Computed values

formula  space group  case  functional  remark  result
SnGeSeTe  Pm  sheet, 2 layers  LDA  doubtful  EA 4.62 eV
AlB2-type B$_2$Ta  -  Nb incorporated on the Ta sublattice, under +0.75% of biaxial strain in the (0001) plane, 1 in 8  PBE  -  lattice parameter a 3.121 Å; cell length c 3.312 Å; mean distance between the dopant and its 12 nearest neighbours 2.450 Å; relative change in volume per atom -0.009 %
(101) SiTa$_2$ surface  I4/mcm  9.8 Å film  WC  doubtful: it includes the strain energy of another functional's geometry  surface energy 2.80 J/m²
ordered Zr$_{0.5}$Ti$_{0.5}$Si  P2$_1$/m  Zn incorporated on the Si sublattice (next to 2 Si, 4 Ti and 3 Zr), under +1% of biaxial strain in the (100) plane (on the ordered crystal's own axes), 25% Zn  PBE  -  N(E) within ~0.4 eV of E$_F$ 0.599 states/eV per atom
GaAlPAs  R3m  neutral P interstitial, 28-atom cell, from the pure elements  revTPSS  doubtful: it includes the strain energy of another functional's geometry  energy of formation 2.82 eV
HfSiO4  Cmmm  (010) surface, 9.8 Å film  HSE06@PBE  -  EA 5.15 eV
LiNiAl2  Fm-3m  (110) surface, 4.2 Å film  PBEsol  -  work function φ 3.84 eV
NbC  -  (001) film, about 9 Å thick  PW91  -  N(E) within ~0.2 eV of E$_F$ 0.407 states/eV per atom